Crystal & Symmetry & System & Theory & Remark & Result \\
\hline
NbZr3Ga2 & Fmm2 & - & r2SCAN meta-GGA & - & direction-averaged Drude plasma frequency 3.515 eV; product of resistivity and electron mean free path, averaged over directions 14.65 10⁻¹⁶ Ω m² \\
LaNiGa & P4/nmm & - & DFT (PBEsol) & - & direction-averaged Drude plasma frequency 3.488 eV; intraband plasma frequency ω_p (E ∥ ab) 3.539 eV; c-axis Drude plasma frequency 3.384 eV; product of resistivity and electron mean free path, averaged over directions 17.52 10⁻¹⁶ Ω m²; basal-plane resistivity scaling figure of merit (ρ_0λ) 16.09 10⁻¹⁶ Ω m²; c-axis resistivity–mean free path product 21.28 10⁻¹⁶ Ω m² \\
Sc3Ru2Ir & P4/mmm, no. 123 & - & r2SCAN meta-GGA & doubtful & direction-averaged Drude plasma frequency 6.611 eV; intraband plasma frequency ω_p (E ∥ ab) 6.627 eV \\
L12 Ni3Sn & Pm-3m, no. 221 & - & DFT (PBEsol) & doubtful: two programs disagree under PBEsol & direction-averaged Drude plasma frequency 1.628 eV \\
BaZrAg & P4/nmm, no. 129 & - & DFT (PBEsol) & - & direction-averaged Drude plasma frequency 2.566 eV; intraband plasma frequency ω_p (E ∥ ab) 2.961 eV; product of resistivity and electron mean free path, averaged over directions 19.45 10⁻¹⁶ Ω m²; basal-plane resistivity scaling figure of merit (ρ_0λ) 15.38 10⁻¹⁶ Ω m²; c-axis resistivity–mean free path product 41.43 10⁻¹⁶ Ω m² \\
La2Al3Ge & Pmm2, no. 25 & - & DFT (PBEsol) & - & direction-averaged Drude plasma frequency 3.021 eV; product of resistivity and electron mean free path, averaged over directions 25.00 10⁻¹⁶ Ω m² \\
SrCaZnGa & F-43m & - & DFT (PBEsol) & - & direction-averaged Drude plasma frequency 4.970 eV; product of resistivity and electron mean free path, averaged over directions 12.45 10⁻¹⁶ Ω m²; VRH Poisson's ratio 0.237; polycrystalline longitudinal elastic wave velocity v_l 3.943 km s⁻¹; polycrystalline transverse sound velocity 2.315 km s⁻¹; Debye temperature Θ_D from the average sound velocity 258.6 K \\
ZrNiCu4 & F-43m & on the lattice of ZrAuCu4 & DFT (PBEsol) & doubtful: two programs disagree under PBEsol & direction-averaged Drude plasma frequency 2.365 eV; product of resistivity and electron mean free path, averaged over directions 31.61 10⁻¹⁶ Ω m² \\
ScCu5 & F-43m, no. 216 & - & DFT (PBEsol) & doubtful: two programs disagree under PBEsol & direction-averaged Drude plasma frequency 3.617 eV \\
Au2Cu & I4/mcm, no. 140 & - & DFT (PBEsol) & - & direction-averaged Drude plasma frequency 7.631 eV; intraband plasma frequency ω_p (E ∥ ab) 7.553 eV; c-axis Drude plasma frequency 7.784 eV; product of resistivity and electron mean free path, averaged over directions 8.792 10⁻¹⁶ Ω m²; basal-plane resistivity scaling figure of merit (ρ_0λ) 8.950 10⁻¹⁶ Ω m²; c-axis resistivity–mean free path product 8.493 10⁻¹⁶ Ω m² \\
HfNiSi4 & R-3m, no. 166 & - & r2SCAN meta-GGA & - & direction-averaged Drude plasma frequency 3.501 eV; c-axis Drude plasma frequency 4.154 eV; product of resistivity and electron mean free path, averaged over directions 21.39 10⁻¹⁶ Ω m² \\
PdGaIn4 & P4/mmm, no. 123 & - & DFT (PBEsol) & - & direction-averaged Drude plasma frequency 6.489 eV; intraband plasma frequency ω_p (E ∥ ab) 6.535 eV; c-axis Drude plasma frequency 6.395 eV; product of resistivity and electron mean free path, averaged over directions 12.47 10⁻¹⁶ Ω m²; basal-plane resistivity scaling figure of merit (ρ_0λ) 12.32 10⁻¹⁶ Ω m²; c-axis resistivity–mean free path product 12.78 10⁻¹⁶ Ω m² \\
Y2PtAu & P4/mmm, no. 123 & at the lattice parameters of Ca2PtAu & r2SCAN meta-GGA & - & direction-averaged Drude plasma frequency 6.295 eV; intraband plasma frequency ω_p (E ∥ ab) 6.366 eV; c-axis Drude plasma frequency 6.151 eV; product of resistivity and electron mean free path, averaged over directions 9.319 10⁻¹⁶ Ω m²; basal-plane resistivity scaling figure of merit (ρ_0λ) 9.018 10⁻¹⁶ Ω m²; c-axis resistivity–mean free path product 9.988 10⁻¹⁶ Ω m² \\
BaSr2Mg & Fm-3m, no. 225 & - & r2SCAN meta-GGA & - & direction-averaged Drude plasma frequency 2.250 eV; product of resistivity and electron mean free path, averaged over directions 44.96 10⁻¹⁶ Ω m² \\
Pt2InGa & P4/mmm, no. 123 & - & DFT (PBEsol) & - & direction-averaged Drude plasma frequency 6.889 eV; intraband plasma frequency ω_p (E ∥ ab) 6.973 eV; c-axis Drude plasma frequency 6.716 eV; product of resistivity and electron mean free path, averaged over directions 9.277 10⁻¹⁶ Ω m²; basal-plane resistivity scaling figure of merit (ρ_0λ) 8.784 10⁻¹⁶ Ω m²; c-axis resistivity–mean free path product 10.45 10⁻¹⁶ Ω m² \\
YZr3 & Pmm2, no. 25 & - & r2SCAN meta-GGA & - & direction-averaged Drude plasma frequency 2.917 eV; product of resistivity and electron mean free path, averaged over directions 22.73 10⁻¹⁶ Ω m² \\
ZrCuAl & P-6m2, no. 187 & - & DFT (PBEsol) & doubtful: two programs disagree under PBEsol & direction-averaged Drude plasma frequency 2.947 eV; intraband plasma frequency ω_p (E ∥ ab) 3.052 eV; c-axis Drude plasma frequency 2.727 eV; product of resistivity and electron mean free path, averaged over directions 17.74 10⁻¹⁶ Ω m²; c-axis resistivity–mean free path product 18.00 10⁻¹⁶ Ω m² \\
Ba2Li3Al & Cm, no. 8 & at the lattice parameters of Ba2Zn3Al & DFT (PBEsol) & - & direction-averaged Drude plasma frequency 1.708 eV; product of resistivity and electron mean free path, averaged over directions 52.67 10⁻¹⁶ Ω m² \\
BaAlGaSn2 & I-4m2, no. 119 & - & DFT (PBEsol) & - & direction-averaged Drude plasma frequency 4.734 eV; intraband plasma frequency ω_p (E ∥ ab) 4.928 eV; c-axis Drude plasma frequency 4.322 eV; product of resistivity and electron mean free path, averaged over directions 17.07 10⁻¹⁶ Ω m²; basal-plane resistivity scaling figure of merit (ρ_0λ) 16.15 10⁻¹⁶ Ω m²; c-axis resistivity–mean free path product 19.26 10⁻¹⁶ Ω m² \\
BaAuSi & Pmma, no. 51 & at the lattice parameters of SrAuSi & DFT (PBEsol) & - & direction-averaged Drude plasma frequency 3.866 eV; product of resistivity and electron mean free path, averaged over directions 22.21 10⁻¹⁶ Ω m² \\